Compound & System & Functional & Remark & Mean bond length of F bound to 1 cation (at the polarization's positive face) [Å] & Mean Bader charge of F bound to 1 cation (at the polarization's positive face) [e] & Mean cation–F bond length for 2-coordinate F on the positively polarized surface [angstrom] & Average Bader charge of 2-fold coordinated F on the positive polar surface [e] & Mean cation–O bond length for 3-coordinate O on the positively polarized surface [angstrom] & Average Bader charge of 3-fold coordinated O on the positive polar surface [e] \\
\hline
a free-standing (111) film of 5 cation layers cut from polar orthorhombic (Pca21) Hf0.5Zr0.5O2 & polar axis c, Hf and Zr in alternate planes, with 1 × (O replaced by 2 F) on each face per 45 Å² cell & r2SCAN+rVV10 & not checked against measurements & 1.91 & -0.70 & 2.17 & -0.78 & 2.14 & -1.32 \\